At the r2SCAN+rVV10 level, a surface Co atom (bonded to 9 Co, and to Si and Cl of the adsorbate; 0.1 Å above the adsorbate-free surface's top heavy atom) beside reacted SiHCl3 (split into Cl2Si (on Co), H (on Co) and Cl (on Co)) on clean Co(0001) surface (coverage 1.19 per nm²) (remark: other products may be lower) shows a shortest Co-Co bond distance of 2.41 Å, a longest Co–Co bond length of 2.53 Å, a length of the Co-Si bond to the adsorbed species of 2.52 Å and a length of the Co-Cl bond to the adsorbed species of 2.54 Å.